First-principles data

wurtzite gallium mononitride (P6_3mc), Mg-P pair (MgGa–PN), charge 0, spin 1/2, about C3v symmetry, nucleus: P with 3 Ga at 2.23 Å and 1 Mg at 2.49 Å, part of the defect and with the most spin by DD-PBE0 on HSE06 geometries (remark: the isotropic part lacks core polarization) => A_iso(³¹P) 141 MHz, dipolar ³¹P hyperfine coupling T (A∥ = A_iso + 2T) 208 MHz
zinc-blende gallium monophosphide, Si-vacancy pair (SiGa–VGa), charge +1, spin 3/2, about Cs symmetry, nucleus: P with 3 Ga at 2.35 to 2.36 Å, with the most spin by DD-PBE0 on HSE06 geometries (remark: the ground state is unsure; the isotropic part lacks core polarization) => A_iso(³¹P) 88.7 MHz, dipolar ³¹P hyperfine coupling T (A∥ = A_iso + 2T) 67.3 MHz
zinc-blende InP (F-43m), O on P's site next to a vacancy of In, charge -1, spin 1/2, about Cs symmetry, nucleus: P with 3 In at 2.55 Å, with the most spin by r2SCAN on HSE06 geometries (remark: the isotropic part lacks core polarization) => A_iso(³¹P) 375 MHz, dipolar ³¹P hyperfine coupling T (A∥ = A_iso + 2T) 223 MHz